Computed values

At the r²SCAN level, LiCeGe2 (Pnma) shows a G of 44.9 GPa, a modulus of elasticity of 107 GPa, a Poisson's ratio of 0.19, a theoretical density of 5.78 g/cc, a bulk modulus B of 54.6 GPa and a universal anisotropy factor AU of 0.64.
According to r²SCAN, MgTi2MnIr2Al2 (P-4m2) has a G of 73.7 GPa, a modulus of elasticity of 192 GPa, a Poisson's ratio of 0.30, a theoretical density of 8.63 g/cc, a bulk modulus B of 163 GPa and a universal anisotropy factor AU of 2.4.
At the r²SCAN level, Tb3Co3Ga (Cmcm) shows a G of 27.9 GPa, a modulus of elasticity of 75.3 GPa, a Poisson's ratio of 0.35, a theoretical density of 8.94 g/cc, a bulk modulus B of 82.3 GPa and a universal anisotropy factor AU of 0.18.
According to r2SCAN+U, Zn2MnTaO6 (P1) has a G of 77.5 GPa, a modulus of elasticity of 203 GPa, a Poisson's ratio of 0.31, a theoretical density of 7.15 g/cc, a bulk modulus B of 171 GPa and a universal anisotropy factor AU of 0.31.